Calculated properties

HSE06 predicts that the (11-20) facet of GaZr2C in R3m (slab thickness = 4.9 Å) (remark: doubtful: it includes the strain energy of another functional's geometry) has a surface formation energy of 2.14 J/m². HISS predicts that InRh4Ti2Hf in C2/m has an electronic DOS in a window of about ±0.4 eV centered on the Fermi energy of 0.439 states/eV per atom. r2SCAN+D3(BJ) gives a sheet of TaFeTe2 in P3m1 (3 layers) an average nearest-neighbor distance ⟨dNN⟩ of 2.544 Å, a thickness d from the bottommost to the topmost atom of 17.24 Å and an average spacing between adjacent layers of 6.838 Å. PET-OMat-S+D3(BJ) (machine-learned potential) predicts that AuGaTe3 in P-1 (remark: without LO-TO splitting) has an ω_max(Γ) of 228 cm⁻¹. HISS gives TlTaF6 in Fm-3m a computed energy gap of 7.11 eV. r²SCAN gives TaTiSb in I4/mmm an electronic DOS in a window of about ±0.4 eV centered on the Fermi energy of 0.593 states/eV per atom. rVV10 gives a sheet of AcFBrI in R3m (2 layers) (remark: doubtful) an E_vac − E_CBM of 3.30 eV. HSE06 predicts that substitutional germanium on the cadmium site in stannite-type CdCu2SiTe4 (sublattice concentration 1/4) has a substitution energy E_sub of 1.84 eV.